DFT results

Within DD-RSH-CAM, a Ba atom occupying a B lattice site in Al$_{7}$BN$_{8}$ (Cm) (ordered alloy) (remark: this charge state isn't settled) is found to have a distance from the Ba atom to its nearest neighbour, N (charge +3) of 2.47 Å, a displacement of the Ba atom from the lattice site (charge +3) of 0.85 Å, a distance from the Ba atom to its nearest neighbour, N (charge +2) of 2.41 Å, a displacement of the Ba atom from the lattice site (charge +2) of 0.08 Å, a distance from the Ba atom to its nearest neighbour, N (charge +1) of 2.40 Å and a displacement of the Ba atom from the lattice site (charge +1) of 0.15 Å.